At the r2SCAN+rVV10 level, a CsTe4Y(112) slab (P4/nbm, no. 125) shows a surface energy of 0.5 J/m².

According to DFT (r2SCAN), a Hf2HgN2Sc(0001) slab (P63/mmc, no. 194) has a surface energy of 1.9 J/m².